Computed values

Compound & Space group & Case & Functional & Remark & Result \\
\hline
hydroxylated bixbyite In2O3(111), with 3.4 bridging OH per nm² & - & reaction O-H* + HfCl4 → O-HfCl3* + HCl (first ligand exchange), 1.78 nm² cell & r2SCAN+rVV10 & not checked against measurements & adsorption energy before reaction, E(adsorbed) − E(separated) -2.72 eV; best-site reaction energy including product desorption, from separated reactants to separated products (best of the sites found) -1.21 eV \\
pair of neutral Rb and Re atoms in vacuum & - & lowest electronic state found, head-on collision, by centre-of-mass energy & scalar-relativistic CCSD(T) & not checked against measurements; lacks spin-orbit coupling, which matters here & closest-approach distance at 10 eV 1.760 Å; closest-approach distance at 30 eV 1.485 Å; closest-approach distance at 100 eV 1.189 Å \\
reactant complex of the gas-phase reaction MoH2Cp2 + Si(OH)(OSiH3)3 → MoHCp2(OH) + SiH(OSiH3)3 & - & singlet; second reactant: a molecular model of a lone silanol; surface modeled: silica & ωB97X-D3(BJ) & - & Mo-H bond length (bond that breaks during the reaction) 1.67 Å; Mo-H MBO (bond broken on reaction) 0.80; Si-O bond length (bond that breaks during the reaction) 1.62 Å; Si-O MBO (bond broken on reaction) 1.32; r(Mo–O) for the bond made in the reaction 3.61 Å; Mayer bond index of the Mo-O bond that the reaction creates 0.00 \\
the gas-phase dissociation In(CH2Ph)Cl2⁺ → InCl2⁺ + CH2Ph & - & - & ωB97M-V//ωB97X-D3(BJ) & not checked against measurements & D(0 K) 2.02 eV \\
fully strained (unrelaxed in-plane) epitaxial Ta layer on Pt(110) & - & - & rev-vdW-DF2 & the same calculation in r2SCAN+rVV10 missed its lab check on wetting & ΔE$_{f}$ (ML 1) per atom vs. unstrained bulk metal, negative for wetting -0.77 eV; formation energy per atom of monolayer 2 relative to the unstrained bulk metal 0.31 eV; formation energy per atom of monolayer 3 relative to the unstrained bulk metal -0.06 eV; surface energy change Δγ at 1 ML, with the film metal referenced to its bulk -1.11 J m-2; adsorption energy per atom of the first monolayer, free-atom reference (positive = exothermic) 9.02 eV; burial energy per atom of the first monolayer, below the substrate's top layer -1.33 eV \\
surface reaction SiClOCH(CH$_{2}$N(CH$_{3}$)$_{2}$)(CH$_{3}$)(ads) → dmap(ads) + SiCl(ads) on Ni/Si-terminated NiSi(111) & - & dmap: 1-dimethylamino-2-propoxide & harmonic transition-state theory on rev-vdW-DF2 & this method missed its lab check on barriers; the saddle has no imaginary mode on a rigid slab; the barrier may be too low, as DFT didn't follow the whole path & log10(k$_{f}$/s⁻¹) at 200 °C 10.2; log10(k$_{f}$/s⁻¹) at 300 °C 10.6; log10(k$_{f}$/s⁻¹) at 400 °C 10.9; lg(k$_{rev}$/s⁻¹) at 300 °C, site-normalised, unit coverages 5.6 \\
film of Hf$_{0.5}$Zr$_{0.5}$O$_{2}$ on SiO$_{2}$-covered Si(001) & - & Si dangling bond (backed by two Si and one O) (charge 0; spin moment 1 μB; 0.6 Å into the Si from the Si/SiO2 interface at the channel's upper face; nearest its centre are Si at 0.0 Å, O at 1.7 Å and Si at 2.3 Å) in a stack & PBEsol on HSE06 geometries & atoms' shifts narrowly missed their lab check; one small model of the interface & defect-induced initial-state Si 2p binding-energy shift averaged over 3 atoms 3.6 Å from the defect center 0.03 eV; defect-induced initial-state ΔE$_{B}$(Si 2p) for one atom at a distance of 3.7 Å from the defect center -0.01 eV; defect-induced initial-state ΔE$_{B}$(Si 2p) for one atom at a distance of 3.8 Å from the defect center -0.02 eV; defect-induced initial-state ΔE$_{B}$(O 1s) for one atom at a distance of 3.8 Å from the defect center 0.00 eV; defect-induced initial-state Si 2p binding-energy shift averaged over 2 atoms 3.9 Å from the defect center 0.01 eV; defect-induced initial-state ΔE$_{B}$(O 1s) for one atom at a distance of 4.0 Å from the defect center 0.00 eV \\
amorphous SiO$_{2}$ film surface with an areal OH density of 4.1/nm² & - & reaction O-H* + InMe3 → O-InMe2* + CH4 (InMe3 = trimethylindium) at a full inhibitor layer of (dimethylamino)trimethylsilane (bound by SiMe3(NMe2) + H* → SiC3H9* + C2H7N; 2.8 per nm²), less one molecule per cell,, 1.45 nm² cell & rev-vdW-DF2//r2SCAN+rVV10 & not checked against measurements; one patch of a glass that a learned potential made; the slab has a lower form & transition-state energy referenced to the reactants at infinite separation 0.19 eV; barrier height measured from the adsorbed state 0.73 eV; ΔE$_{TS}$ = E$_{TS}$(with inhibitor) − E$_{TS}$(without inhibitor), best site on each surface 0.69 eV; E(adsorbed products) − E(separated reactants) -1.51 eV; overall energy change of reaction from isolated reactants to isolated products -1.32 eV \\
Ti(NH$_{2}$)F$_{4}$* → Ti(HF)(NH)F$_{3}$* on N/Ti-terminated TiN(100) & - & - & harmonic transition-state theory on r2SCAN+rVV10//rev-vdW-DF2 & the same calculation in rev-vdW-DF2 missed its lab check on barriers; no saddle, and the path may rise further & log10(k$_{f}$/s⁻¹) at 200 °C -4.5; log10(k$_{f}$/s⁻¹) at 300 °C -1.3; log10(k$_{f}$/s⁻¹) at 400 °C 0.8; log10 of the reverse rate coefficient in s⁻¹ at 300 °C 13.1 \\
F$_{2}$ adsorbed on hydroxylated monoclinic HfO$_{2}$(-111) with 2.3 × 10¹⁴ terminal and 2.3 × 10¹⁴ bridging OH per cm² & - & coverage 0.76 per nm², reacted: split into 2 × F (on Hf), 1 F-F bond opened & rev-vdW-DF2//r2SCAN+rVV10 & not checked against measurements; other products may be lower & energy of reactive adsorption from the gas phase, negative for exothermic adsorption -4.33 eV \\
C2H2 adsorbed on Mo(110) & - & - & r2SCAN+rVV10//rev-vdW-DF2 & the same calculation in rev-vdW-DF2 missed its lab check on binding energies & harmonic Gibbs free energy of adsorption at 10 Pa and 200 °C -3.22 eV; harmonic Gibbs free energy of adsorption at 10 Pa and 300 °C -2.96 eV; harmonic Gibbs free energy of adsorption at 10 Pa and 400 °C -2.70 eV \\
unsupported w-AlN(0001) film (P6_3mc, 6 cation layers) & - & 2×2 cell, with 3 × (F⁻ added on the positive face and H⁺ added on the negative face) per 33 Å² cell & one-shot HSE06 on r2SCAN+rVV10 orbitals and geometries & not checked against measurements; sensitive to the arrangement of H; the k-mesh can miss a band edge & ionization potential E$_{vac}$ − E$_{VBM}$ at the positively polarized surface 9.92 eV; ionization potential of the negatively polarized surface 4.54 eV; E$_{ea}$ (positively polarised face) 6.19 eV; electron affinity E$_{vac}$ − E$_{C}$ on the side with negative bound polarization charge 0.81 eV; calculated energy gap (counting any surface states) 3.73 eV \\
β-Si$_{3}$N$_{4}$ & P6$_{3}$/m, No. 176 & Re-for-Si substitution, net spin 2 μB at charge +1 and 1 μB at charge 0 & r2SCAN + one-dimensional multiphonon theory with HSE06 coupling & other routes probably dominate; such values missed their lab check badly, and real capture can be far faster & direct nonradiative multiphonon hole capture cross section at T = 300 K, initial charge state 0 2.3e-19 cm² \\
bare Co(0001) & - & inhibitor layer of butanal (bound by butanal → C4H7O* + ½ H2), 1.47 nm² cell & optB88-vdW//r2SCAN+rVV10 & r2SCAN+rVV10 missed its lab check on layers' densities and losses & ΔE per molecule added, θ = 4.1 → 4.8 nm⁻² -1.04 eV; ΔE per molecule added, θ = 4.8 → 5.4 nm⁻² -0.72 eV; ΔE per molecule added, θ = 5.4 → 6.1 nm⁻² -0.41 eV; ΔE per molecule added, θ = 6.1 → 6.8 nm⁻² 1.22 eV \\
SiI$_{2}$CH$_{2}$CHCH$_{2}$* decomposition to CH$_{2}$CHCH$_{2}$* + SiI$_{2}$* on an Si-terminated IrSi(011) slab with axes labelled so that b < a < c & - & - & harmonic transition-state theory on RPBE//rev-vdW-DF2 & - & log10(k$_{f}$/s⁻¹) at 200 °C -1.9; log10(k$_{f}$/s⁻¹) at 300 °C 0.9; log10(k$_{f}$/s⁻¹) at 400 °C 2.9; lg(k$_{rev}$/s⁻¹) at 300 °C, site-normalised, unit coverages -2.7 \\
(0001) face of bare ruthenium & - & ordered monolayer of the phosphonic acid C6H7O3P (R-PO(OH)2 → RPO3H* + ½ H2, R = phenyl), 3.97 molecules per nm², 2 per cell & r2SCAN+rVV10 on rev-vdW-DF2 geometries & this kind of calculation missed its lab check; such changes were mostly too negative & overlayer-induced change in work function ΔW -2.66 eV \\
amorphous HfO$_{2}$ on an amorphous Al$_{2}$O$_{3}$ substrate & - & Al atom (bonded to 4 O at 1.75 to 1.77 Å; 2.1 Å into the amorphous Al2O3 from the interface) in a stack & HSE06 ΔSCF & atoms' shifts narrowly missed their lab check; one small model of the interface; the frozen core made Al's shifts 12% off in test molecules & ΔBE(Al 2p) vs. the amorphous Al$_{2}$O$_{3}$ interior mean -0.30 eV \\
3C-SiC & F-43m, No. 216 & La interstitial migration, path: the lowest for long-range travel, charge +3 & GGA-PBEsol & not checked against measurements & E$_{m}$ 2.80 eV; migration volume ΔV$_{m}$ = ∂E$_{m}$/∂P 0.8 Å³; strain derivative of the migration barrier for biaxial strain in the (001) plane (tensile positive), minimum over orientations -99 meV/%; rate of change of the diffusion barrier with equibiaxial tensile strain in the (001) plane, highest value over orientations 155 meV/%; minimum strain derivative of the migration barrier over orientations, uniaxial stress along [110] (tensile strain positive) -52 meV/%; maximum strain derivative of the migration barrier over orientations, uniaxial stress along [110] (tensile strain positive) 188 meV/% \\
amorphous In-Ga oxide (In:Ga = 3:1) & - & In atom (bonded to 5 O at 2.01 to 2.23 Å), defect-free, quenched sample 4 & HSE06 on r2SCAN geometries & such values missed their lab check, which had only other elements; a learned potential made the glass & ¹¹⁵In quadrupolar coupling constant C_Q -300 MHz \\
MgF$_{2}$(110) facet & - & ligand transfer F* + Si(CH3)4 → CH3* + SiF(CH3)3, which hands CH3 to a top Mg atom (originally bonded to 5 F), 1.58 nm² cell & transition-state theory on r2SCAN+rVV10 & this method missed its lab check on barriers & log10 of the rate coefficient in s⁻¹ for crossing the activation barrier from the adsorbed state, 150 °C -16.5; log10 of the rate coefficient in s⁻¹ for crossing the activation barrier from the adsorbed state, 250 °C -10.8; log10 of the rate coefficient in s⁻¹ for crossing the activation barrier from the adsorbed state, 350 °C -6.9 \\
bare NiO(100) surface & - & recoil ejection of O from the surface, kick along the outward normal to the O atom, which has 5 O-Ni bonds to the surface and is outermost, 1.38 nm² cell at 0 K, one trajectory after a recoil of 7.579 eV & r2SCAN molecular dynamics & - & increase in potential energy at t = 67.01 fs 6.59 eV; increase in potential energy at t = 88.01 fs 6.73 eV \\
InAs & F-43m, No. 216 & Be_In at the (111) intrinsic stacking fault, charge -1 & PBEsol on rescaled r2SCAN geometries (VASP) & not checked against measurements; uncertain by about 0.005 eV from the potential step across the fault & dopant segregation energy at the site closest to the fault plane, taken from the side of the polar fault with the lower dopant energy, negative values meaning segregation is favored 0.049 eV; dopant segregation energy at the most favorable site near the fault, taken from the side of the polar fault with the lower dopant energy, negative values meaning segregation is favored 0.025 eV \\
thermal Ir ALD on Ir(211) with CpIr(C2H4)2 as the precursor and H$_{2}$ as the co-reactant & - & doses: 10 Pa for 2 s then 100 Pa for 10 s, with 5 s purges & a mean-field microkinetic model on optB88-vdW//rev-vdW-DF2 (worse than guessing on published processes) & this model missed its lab check; every site acts as a step edge in the model; the precursor already loosens a ligand as it lands; the model has no sink for the precursor's carbon, so any that stays limits growth; self-limited growth; not yet steady & net growth per cycle (GPC) of Ir at 100 °C 1.4 atoms/nm² \\
Si(CH$_{3}$)$_{3}$ on Al-terminated θ-CuAl$_{2}$(001) & - & - & optB88-vdW//rev-vdW-DF2 & the same calculation in rev-vdW-DF2 missed its lab check & formation energy taking CH$_{4}$(g), SiH$_{4}$(g) and H$_{2}$(g) as reference states 0.19 eV \\